Simulation summary

rhombohedral CdAlSbSe (R3m, no. 160) | r2SCAN+rVV10 | formation energy -0.5 eV/atom
GdMnO4 (I41/amd) | hybrid DFT (HSE06) | calculated band gap 3.2 eV
Sr2Cu5Al5 (Amm2) | DFT (r2SCAN) | shear modulus 43 GPa | Young's modulus 108 GPa
monoclinic Zr₂BeSi(201̄) (P2₁/m, no. 11) | DFT (r2SCAN) | surface energy 2.1 J/m2
α-Al₂O₃ (R3̄c, no. 167) | r2SCAN+rVV10 | shear modulus 167 GPa | Young's modulus 412 GPa; vs measured: shear modulus = 160 GPa (ceramic, density 3.9 g/cm3), Young's modulus = 370 GPa (sapphire, single crystal)
G-phase Sc₆Ni₁₆Si₇ | DFT (r2SCAN) | shear modulus 92 GPa | Young's modulus 235 GPa
orthorhombic CdAsP (I2₁2₁2₁, no. 24) | the study of doping limits (r2SCAN+rVV10, against HSE06's band edges) | n-type doping limit below the conduction-band bottom -0.39 eV | p-type doping limit above the valence-band top 0.05 eV | lower doping limit -0.39 eV
rhombohedral ZnFeTi(PO₄)₃ (R3c, no. 161) | r2SCAN+U | shear modulus 57 GPa | Young's modulus 152 GPa